Computed values

compound	system	functional	remark	¹⁷O quadrupolar coupling constant C_Q [MHz]
non-crystalline Ga-Zn oxide of metal composition Ga:Zn = 1:1	O atom (bonded to 2 Ga and 2 Zn; 2.48 Å from the defect) at an O vacancy (charge 0; the missing O was bonded to 1 Ga and 2 Zn; nearest metals Ga at 1.5 Å, Zn at 1.8 Å, Zn at 2.1 Å, Ga at 2.8 Å and Ga at 3.3 Å)	LAK on r²SCAN geometries	such values missed their lab check; a learned potential made the glass	1.67